We ran r2SCAN on a neutral Tm monovacancy (VTm) in Ni₁₂Tm₂P₇ (P6̄) (1d site at (1/3, 2/3, 0.5), Tm-rich limit) and found that its formation energy is 3.88 eV.

When a neutral Co monovacancy (VCo) in full-Heusler GaCrCo₂ (under cobalt-rich conditions) is calculated with r2SCAN, the formation energy is 1.43 eV.

We ran r2SCAN on a neutral Ho monovacancy (VHo) in HoH₂ (Fm3̄m) (under holmium-rich conditions) and found that its formation energy is 3.71 eV.

We ran r2SCAN+rVV10 on a neutral Te monovacancy (VTe) in Ti₃Te₄ (C2/m) (4i site at (0.36, 0, 0.03), Te-rich conditions) and found that its formation energy is 3.49 eV.

We ran r2SCAN on a neutral O monovacancy (VO) in B-type AlP₃O₉ (P2₁/c) (4e site (0.07, 0.15, 0.14), under O-rich conditions) and found that its formation energy is 4.43 eV.

We ran r2SCAN on a neutral Hf monovacancy (VHf) in pyrochlore Hf₂La₂O₇ (Fd3̄m) (under hafnium-rich conditions) and found that its formation energy is 16.57 eV.

When a neutral Mg monovacancy (VMg) in MgCu₂SiTe₄ (I4̄2m) (under magnesium-rich conditions) is calculated with r2SCAN+rVV10, the formation energy is 2.28 eV.

When a neutral N monovacancy (VN) in PdCaBN (P4/nmm) (under nitrogen-rich conditions) is calculated with r2SCAN, the formation energy is 3.88 eV.

We ran r2SCAN on a neutral Pu vacancy in Pu4Fe3Al16 (P4/mmm) (Pu-rich) and found that its formation energy is 3.17 eV.

We ran r2SCAN on a neutral S monovacancy (VS) in Fe₂BaOS₂ (Pmmn) (under sulfur-rich conditions) and found that its formation energy is 3.85 eV.

We ran r2SCAN on a neutral O vacancy in TiSn3O8 (Immm) (site 4g at 0 0.3 0, O-rich) and found that its formation energy is 4.34 eV.

When a neutral Mg monovacancy (VMg) in MgSr₃GeN₄ (Pnna) (under magnesium-rich conditions) is calculated with r2SCAN, the formation energy is 5.29 eV.

When a neutral Zr monovacancy (VZr) in InZr₂C MAX phase (P6₃/mmc) (under zirconium-rich conditions) is calculated with r2SCAN, the formation energy is 5.41 eV.

We ran r2SCAN on a neutral Ca vacancy in CaB6O10 (P21/c) (Ca-rich) and found that its formation energy is 12.05 eV.

We ran r2SCAN on a neutral Ni vacancy in BaNi2Al9 (P6/mmm) (Ni-rich) and found that its formation energy is 1.98 eV.

We ran r2SCAN on a neutral Sc monovacancy (VSc) in WSc₂O₆ (P4₂/mnm) (under scandium-rich conditions) and found that its formation energy is 12.98 eV.